- Au1 Co1 Cu1 Pt1 (space group Pmm2): SevenNet-0 (machine-learned potential) (remark: without LO-TO splitting) highest Γ-point phonon frequency 169 cm-1
- C54 TiGe2 (space group Fddd), (100) surface, 6.2 Å film: PBEsol surface energy 1.83 J m-2
- CsCl-type CoAl (110), 12.1 Å film: PET-MAD-S 1.6 (machine-learned potential) surface energy 2.41 J m-2
- As1 Ga2 In3 Sb4 (11-20) (space group R3m), 9.0 Å film: revPBE+D3(BJ) (remark: doubtful: it includes the strain energy of another functional's geometry) surface energy 0.65 J m-2
- Ge2 N3 Na1 (110) (space group Cmc21), 15.1 Å film: HSE06@PBE calculated smallest direct gap 3.449 eV
- Cd1 Mg1 Te2 (space group R3m), Sb-on-Mg substitution (Sb_{Mg}), under -2% of biaxial strain in the (0001) plane ({111} on the underlying cubic axes), 1 in 7: PBEsol calculated largest Eg near the Fermi energy 1.202 eV, calculated E_LUMO − E_HOMO 0.000 eV
- Se4 Sn1 Ti1 (space group P2/m): PBE+D3(BJ) formation energy from the elements -0.68 eV atom⁻¹
- ZrTiO4 (space group P21): PBEsol cell parameter a 4.954 angstrom, unit-cell parameter b 5.055 angstrom, c-axis length 5.124 angstrom, crystal density 5.325 g/cm^3, avg. NN distance rNN 1.984 angstrom, β (conventional cell) 99.29 °; vs expt.: ZrTiO4 (orthorhombic, Pbcn): density 5.15 g/cm³ (theoretical density from unit cell)
- Ge3 Pt4 Si1 Ti4 (space group Amm2), Hf-on-Ti substitution (Hf_{Ti}) (site 2 of 3), 1 in 8: PBEsol substitution energy -0.12 eV
- ThReB4 (space group Cmmm), (010) surface, 4.8 Å film: r²SCAN avg. NN distance rNN 2.035 angstrom, separation of the film's two opposite outermost atomic planes 3.788 angstrom, smallest interatomic separation 1.759 angstrom
- CsZr2As2 (space group I4/mmm), (100) surface, 6.8 Å film: PBEsol surface energy 0.97 J m-2
- Ag1 Ti2 (001) (space group I4/mmm), 6.0 Å film: WC WF 3.49 eV
- Cd3 Hg1 Se1 Te4 Zn1 (space group C222): SevenNet-0 (machine-learned potential) V/N 33.7 Å^3/atom
- Ge1 Hf1 Ni1 Si1 (010) (space group P21/m), 7.3 Å film: PBE DOS within ~0.2 eV of EF 0.710 states/eV per atom
- Al2 As1 Ga2 N3 (space group Cm), neutral interstitial N (N_{i}), 32-atom cell, from the pure elements: r²SCAN (remark: doubtful: it includes the strain energy of another functional's geometry) E_f 1.68 eV
- Sc2InAl2N5 (space group R3m), neutral Sc-on-Al antisite (site 2 of 2), 40-atom cell: PBE mean radial shift ⟨Δr⟩ of the defect's first neighbours (negative if inward) 0.078 angstrom, maximum host-atom displacement Δr_max 0.096 angstrom